Simulation summary

Compound; Symmetry; Case; Theory; Remark; Result
4H-SiC; P63mc; Fe on Si's site, on the hexagonal site of Si, net spin 5 μB at charge -1 and 4 μB at charge -2; HISS; such values missed their lab check; "vertical emission energy for radiative capture of an electron by the defect in charge state -1 0.42 eV; vertical photoionization energy for electron emission from charge state -2 1.04 eV; classical (Franck-Condon) emission energy for radiative hole capture at charge -2 2.64 eV; vertical hole photoionization energy of the defect in charge state -1 3.26 eV"
the reaction HCHO* → HCO* + H* on Rh(111) precovered with 1.9 acac per nm²; -; 1.57 nm² cell, acac: acetylacetonate; harmonic transition-state theory on RPBE//rev-vdW-DF2; -; "log10 of the forward rate constant in s⁻¹ at 200 °C 12.9; log10 of the forward rate constant in s⁻¹ at 300 °C 12.9; log10 of the forward rate constant in s⁻¹ at 400 °C 13.0; log10 k_b (s⁻¹ per site, unit coverages) at 300 °C 8.9"
AbC/AcB structure of antiparallel (AP) bilayer MgCl2; -; stacking written from the bottom layer up, anion sites capitalized; HSE06 on r2SCAN+rVV10 geometries; "not checked against measurements; the conduction edge is a shallow state that may depend on the vacuum's width"; calculated band-gap energy 7.3 eV
amorphous Si2N2O surface bearing 1.7 NH2 groups, 3.4 OH groups and 3.4 NH groups per square nanometer; -; etch step (*N)(*O)2Si(OH) + H2O(g) → (*O)2Si(OH)2 + *NH (H2O breaking the Si-N back bond), at the silicon atom originally bound to oxygen at 1.62, 1.63 and 1.63 Å and to nitrogen at 1.71 Å, with the 1.71 Å bond being cleaved, 1.18 nm² slab model; RPBE//r2SCAN+rVV10; "not checked against measurements; one patch of a glass that a learned potential made; one site of one small amorphous model; the surface is metastable, as it has a lower form"; "energy of adsorption before reaction (negative = favourable) -0.43 eV; E(product) − E(separated reactants) at the best site found 0.44 eV"
OH-terminated amorphous SiO2 (4.1 OH nm⁻²); -; band of the umbrella of CH3 bonded to O (one mode per cell) at the reacting site after the step O-H* + SiMe3(OMe) → O-SiMe2(OMe)* + CH4, simulation cell of 1.5 nm²; DFT (PBEsol); "not checked against measurements; one small patch, and a learned potential made the glass; the product may have lower forms; rough, from few k-points"; IR band intensity per simulation cell (sum over both field directions parallel to the surface) 0.6 km/mol
amorphous oxide of In and Zn in the atomic ratio 2:1; -; "O atom (bonded to 3 In and 1 Zn; 2.84 Å from the defect) at interstitial H (charge +1; as a hydroxyl; nearest metals In at 2.6 Å, In at 2.7 Å, In at 2.7 Å, Zn at 2.8 Å and In at 2.9 Å)"; HSE06 on r2SCAN geometries; "such values missed their lab check; a learned potential made the glass; includes a lasting rearrangement of the glass"; ¹⁷O quadrupole coupling C_Q (eQV_zz/h) 2.71 MHz
substitutional carbon on the sulfur sublattice of an unsupported 2H-MoS2 monolayer at 4% tensile biaxial strain; -; -; rev-vdW-DF2; "a lower bound, as the guest's own compounds aren't counted; not checked against measurements"; "formation energy of the neutral defect under Mo-rich conditions, with C from graphite 2.44 eV; formation energy of the neutral defect under S-rich conditions, with C from graphite 3.71 eV"
transformation of H3PO4 plus SiF(OH)2(CH2SiH3) into SiH3(CH3) plus SiF(OH)2(OP(O)(OH)2) under aqueous conditions; -; un-ionized molecules at 1 M in pure water, without explicit solvation; PBE0-D3(BJ)/SMD//B3LYP-D4; checked against only a few measurements; G(products) − G(reactants) at 25 °C -72.2 kJ mol⁻¹
amorphous In-Ga-Zn oxide (In:Ga:Zn = 1:1:2); -; "Ga atom (bonded to 4 O; 3.07 Å from the defect) at an O vacancy with one H 2.1 Å away (charge -1; as H on metal; the missing O was bonded to 2 Ga and 1 Zn; the metals nearest to the vacant site are Ga at 1.4 Å, Ga at 1.4 Å, Zn at 2.1 Å, In at 3.1 Å and Zn at 3.1 Å)"; LAK on r2SCAN geometries; "such values missed their lab check; a learned potential made the glass; metals trap two of the electrons, and in HSE06 such forms are almost never as stable as charge +1; the sign means little, as η is near 1"; ⁷¹Ga quadrupole coupling constant (C_Q) -12.7 MHz
aqueous cleavage of the Si-O bond of Si(OH)2-O in the ring Si(OH)2O(SiH2O)3 (a cluster model of SiO2) by HF2⁻ with NH4⁺; -; 3 additional explicit water molecules, 1 M preassociated etchant, associative pathway; ωB97M-V/SMD//B3LYP-D4; "this method missed its lab check; in ωB97M-V/SMD it lies below a neighboring minimum, so is no barrier from that side"; Gibbs energy ΔG of transition state 2 (transfer of hydrogen) relative to the infinitely separated reactants at 25 °C 36.7 kJ mol⁻¹
beta-trisilicon tetranitride; P63/m; Si-site C next to Si-site B, total magnetic moment 1 μB for q = 0 and 0 μB for q = -1, metastable configuration at q = 0; DD-r2SCAN; "the pair isn't bound at some charges; from an extrapolated curve; such barriers missed their lab check, and real ones can be far lower"; classical hole-capture energy barrier from the crossing of the configuration-coordinate curves, initial charge -1 0.15 eV
gaseous AlMe2(dmae); -; name: (2-dimethylaminoethoxo)dimethylaluminium; binary-encounter-Bethe (BEB) theory on G0W0 levels//ωB97X-D3(BJ); this method missed its lab check; peak electron-impact TICS 25.0 Å²
bare hexagonal La2O3(0001); -; ordered monolayer of the sulfonic acid C12H26O3S (R-SO3H → RSO3* + H*, R = dodecyl, H* on a surface anion), 2-molecule cell, 4.99 molecules/nm²; rev-vdW-DF2; "this kind of calculation missed its lab check; includes a rearrangement of the surface"; ML thickness (top atom of uncoated substrate to top atom of film, leaving out H) 14.3 Å
Zn2SnO4 (P4122) with Mo on 12.5% of the Zn sites (3.1×10²¹ cm⁻³); -; periodic array of neutral dopants, site beside 6 O, at the undoped r2SCAN lattice, no spin-orbit coupling; TASK on r2SCAN geometries; the same calculation in HSE06 missed its lab check; "Drude effective mass in the c direction of the dopant-free host with the same number of electrons in rigid bands 0.599 m_e; Drude effective mass transverse to the c axis of the dopant-free host with the same number of electrons in rigid bands 0.630 m_e"
reaction SiH3CH3* → SiH2CH3* + H* on Si-terminated CoSi2(111) precovered with 1.3 iPr-amd per nm²; -; 1.49 nm² cell, iPr-amd: N,N'-diisopropylacetamidinate; optB88-vdW//rev-vdW-DF2; "the same calculation in rev-vdW-DF2 missed its lab check on clean surfaces' barriers; the clean surface's cell may differ in width; it binds differently on the clean surface"; transition-state destabilization relative to the clean surface, both energies referenced to the gas (positive = less stable) 0.30 eV
a shorted capacitor of polar (Pca21) Hf0.5Zr0.5O2 (001) between Ti-ended TiN(111) electrodes; -; 8 cation planes thick, ordered alloy, rock-salt TiN strained to fit the film, single domain, polarization counted from cubic fluorite, with Si in place of all the outermost cations at its top interface, at the bottom electrode; TASK on r2SCAN+rVV10 geometries; "the same calculation in r2SCAN+rVV10 missed its lab check; an interface reacted; includes any change in the interface's bonding"; change in the interfacial barrier E_C − E_F on ferroelectric switching (P away from minus toward the electrode) 0.58 eV
cubic InAs (indium monoarsenide); F-43m; sheared along [100] on (001), cell otherwise free to relax; DFT (PBEsol); -; "Cauchy shear stress τ under 21% shear deformation 6.60 GPa; Cauchy shear stress τ under 24.5% shear deformation 7.06 GPa; Cauchy shear stress τ under 26.9% shear deformation 7.17 GPa; Cauchy shear stress τ under 28% shear deformation 7.15 GPa; Cauchy shear stress τ under 28.9% shear deformation 7.09 GPa; Cauchy shear stress τ under 29.8% shear deformation 6.83 GPa"
otherwise hydrogen-covered silicon (110) face; -; band of the Si-H stretch of SiH bonded to three Si (one mode per cell) at the reacting site after the step Ge2H6(g) → Ge2H5* + H* (at two bonded surface atoms (bare Si and bare Si)), simulation cell of 1.3 nm²; DFT (PBEsol); "not checked against measurements; the product may have lower forms"; IR intensity per cell with the field normal to the surface 6.1 km/mol
(110) face of bare molybdenum; -; ordered monolayer of the alcohol C10H5F17O (R-OH → RO* + ½ H2, R = 1H,1H,2H,2H-perfluorodecyl); r2SCAN+rVV10 on rev-vdW-DF2 geometries; this kind of calculation missed its lab check; grafting density σ with minimum energy per molecule (σ = 2.38, 2.86 or 3.58) 3.58 molecules/nm²
orthorhombic TiSi2 (titanium disilicide); Cmcm; Pt diffusion via vacancies, Ti-site substitution plus Ti vacancy, a < c < b cell convention; PBEsol on r2SCAN geometries; the same calculation in r2SCAN missed its lab check; E_a for diffusion at constant c_v 3.63 eV
Ba-doped polar orthorhombic Hf0.25Zr0.75O2 (Pca2₁) with Ba on 3.12% of cation sites and charge-compensating vacancies on 1.56% of O sites; -; zero stress, single Zr24Hf7BaO63 SQS cell, homogeneous polarization switching with polar and spacer layers interchanged; DFT (r2SCAN); "the same calculation in r2SCAN+rVV10 missed its lab check; real films switch at far lower fields"; "homogeneous-switching coercive field from the path's steepest slope, forward 10.6 MV/cm; intrinsic coercive field for backward switching, from the steepest slope of the energy path 9.4 MV/cm"
wurtzite GaN; P63mc; In on Ga's site next to Li on Ga's site, charge -1, spin 1/2, about Cs symmetry, nucleus: N with 3 Ga at 1.94 Å and 1 Li at 2.36 Å, with the most spin; DD-PBE0 on HSE06 geometries; -; "¹⁴N isotropic hyperfine coupling constant 26.5 MHz; ¹⁴N anisotropic hyperfine constant b (A∥ = a + 2b) 34.5 MHz; ¹⁴N nuclear quadrupole coupling constant 3.87 MHz; net unpaired spin inside the atomic Voronoi polyhedron 0.732 electrons"
2H-tungsten(IV) selenide; -; H interstitial defect next to W-site Mo, 2H polytype, at the measured lattice, charge +1, atom: W with 1 H at 1.91 Å and 6 Se at 2.52 to 2.55 Å, 1.9 Å from the defect; HSE06 ΔSCF on r2SCAN geometries; such values missed their lab check, which had only other elements; W 4f core-level binding energy shift from the defect-free crystal 0.74 eV
orthorhombic HfO2 (hafnium dioxide); Pca21; Hf-site Sc next to O-site C, lowest-energy configuration for each charge state; hybrid DFT (HSE06); not checked against measurements; "lowest of the three principal elastic dipole components, charge -1, Fermi level pinned to the VBM (positive = lattice dilation) -1.1 eV; middle of the three eigenvalues of the elastic dipole P, charge state q = -1, Fermi level pinned at the VBM, P > 0 for expansion 14.4 eV; maximum eigenvalue of the elastic dipole tensor P_ij for q = -1 and E_F = E_VBM (positive = expansive) 17.2 eV"
the reaction MoOCl4(g) + 4 SiH2I2(g) → MoSi2(s) + SiCl4(g) + SiI2(g) + H2O(g) + 6 HI(g); -; -; r2SCAN+rVV10//rev-vdW-DF2; this method missed its lab check, putting depositions too far uphill; "ΔE_el for the reaction 1.32 eV; thermodynamic driving force as ΔG of reaction at 200 °C, each gas at 1 bar -1.05 eV; thermodynamic driving force as ΔG of reaction at 300 °C, each gas at 1 bar -1.51 eV; thermodynamic driving force as ΔG of reaction at 400 °C, each gas at 1 bar -1.98 eV"
amorphous oxide of In and Ga in the atomic ratio 2:1; -; "Ga atom (bonded to 4 O; 3.00 Å from the defect) at an O vacancy holding one H (charge +1; as H on metal; the missing O was bonded to 2 In and 1 Ga; nearest metals Ga at 1.9 Å, In at 2.1 Å, In at 2.4 Å, Ga at 3.0 Å and In at 3.1 Å)"; LAK on r2SCAN geometries; "such values missed their lab check; a learned potential made the glass"; ⁷¹Ga quadrupole coupling constant (C_Q) -18.1 MHz
dissociation of adsorbed CH4 into adsorbed CH3 and adsorbed H on the Si-terminated (011) surface of IrSi (b < a < c setting) precovered with 10.2 F per nm²; -; A = 1.57 nm²; optB88-vdW//rev-vdW-DF2; "the same calculation in rev-vdW-DF2 missed its lab check on clean surfaces' barriers; the surface itself rearranges; the layer rearranges into a lower form than its reference; an adsorbed state may be short-lived; the layer has a lower arrangement that the search missed; the search may have missed a lower arrangement of the layer; may include a further rebuilding of the surface; the products may have a lower form, or attract; a reactant or product has no intact minimum"; reverse E_a relative to isolated adsorbed products 0.40 eV
gaseous S(OtBu)2; -; name: bis(tert-butoxo)sulfur; binary-encounter-Bethe (BEB) theory on G0W0 levels//ωB97X-D3(BJ); not checked against measurements; "total electron-impact ionization cross section Q_ion(10 eV) 0.348 Å²; total electron-impact ionization cross section Q_ion(12 eV) 1.02 Å²; total electron-impact ionization cross section Q_ion(15 eV) 3.67 Å²; total electron-impact ionization cross section Q_ion(20 eV) 10.3 Å²; total electron-impact ionization cross section Q_ion(30 eV) 20.2 Å²; total electron-impact ionization cross section Q_ion(50 eV) 28.5 Å²"
gaseous BF3(OMe2); -; name: (dimethyl ether)trifluoroboron; binary-encounter-Bethe (BEB) theory on G0W0 levels//ωB97X-D3(BJ); not checked against measurements; "total electron-impact ionization cross section Q_ion(15 eV) 0.207 Å²; total electron-impact ionization cross section Q_ion(20 eV) 2.07 Å²; total electron-impact ionization cross section Q_ion(30 eV) 6.00 Å²; total electron-impact ionization cross section Q_ion(50 eV) 10.1 Å²; total electron-impact ionization cross section Q_ion(70 eV) 11.6 Å²; total electron-impact ionization cross section Q_ion(100 eV) 12.1 Å²"
the aqueous cleavage of the Si-Sb bond of Si(OH)3-SbH2 (a cluster model of antimony-doped silicon) by OH⁻; -; 3 further explicit waters, etchant at 1 mol/L, associative path; r2SCAN-D4/SMD//B3LYP-D4; "this method missed its lab check; in ωB97M-V/SMD it lies below a neighboring minimum, so is no barrier from that side"; ΔG of TS2 vs. separated reactants (Si–Sb cleavage, 25 °C) 1.8 kJ mol⁻¹
amorphous oxide of Ga and Zn in the atomic ratio 1:2; -; "O atom (bonded to 4 Zn; 2.70 Å from the defect) at an O vacancy holding one H (charge +1; as H on metal; the missing O was bonded to 1 Ga and 3 Zn; nearest metals Ga at 1.7 Å, Zn at 2.2 Å, Zn at 2.3 Å, Zn at 2.6 Å and Zn at 3.4 Å)"; DFT (r2SCAN); "such values missed their lab check; a learned potential made the glass"; "¹⁷O quadrupole coupling C_Q (eQV_zz/h) 1.27 MHz; EFG tensor asymmetry 0.85"
Ag monomer at an A step (square microfacet) on Ir(111); -; -; transition-state theory on r2SCAN+rVV10; this method missed its lab check on barriers; "edge-diffusion jump rate per path along the base of the step at 25 °C 1.5e+06 s⁻¹; edge-diffusion jump rate per path along the base of the step at 100 °C 2.8e+07 s⁻¹; edge-diffusion jump rate per path along the base of the step at 250 °C 7.9e+08 s⁻¹; edge-diffusion jump rate per path along the base of the step at 400 °C 5e+09 s⁻¹"